First-principles data

1. N vacancy in a stack of monoclinic HfO2(010) between TiN(001) electrodes with 3.7 more O per nm², in the interfacial atomic layer of the electrode at interface 1, 5 Ti nearest neighbours, areal density 9.4×10¹³ cm⁻²: HSE (remark: one site in one model; not checked against measurements) E_form (E_F = electrode Fermi level, μ referenced to molecular N₂) 2.37 eV